When gaseous MgCpPh (name: (cyclopentadienyl)(phenyl)magnesium) is calculated with ωB97M-V//ωB97X-D3(BJ), the C 2p component of the MO emptied upon vertical ionization is 99 % and the root-mean-square (RMS) radius of the orbital from which the electron is removed in vertical ionization is 2.0 Å.